Computed values

Task: estimate the HSE03 result for a (110)-oriented Au3 Ni1 surface in P4/mmm, No. 123 (thickness t = 10.2 Å).
Answer: DOS within ~0.2 eV of EF 0.351 states/eV per atom